DFT results

Compound, Symmetry, Method, "Resistivity × MFP, worst axis [×10⁻¹⁶ Ω m²]"
Fe₃CrW₂, R3̄m, r²SCAN, 14.7
PtCeSi, I4₁md, r²SCAN, 45.2
Bi₄Pd₆Sr, P6̄m2, r²SCAN, 20.1
WMg₂B₆, P6/mmm, r²SCAN, 38.9